Simulation summary

Compound, Symmetry, Method, Result
Fe6CoNi3, Amm2, LDA, magnetic moment 1.61 Bohr magnetons per atom
TaRu3, #194, AM05, average volume per atom 14.2 Å³/atom